Simulation summary

monoclinic ordered Ga$_{0.125}$Al$_{0.875}$N (space group Cm), interstitial silver atom (Ag$_\text{i}$), an ordered alloy
functional: DD-RSH-CAM
d$_{min}$(Ag–N), q = +2: 2.06 Å
d$_{min}$(Ag–N), q = +1: 2.05 Å
d$_{min}$(Ag–N), q = -1: 2.00 Å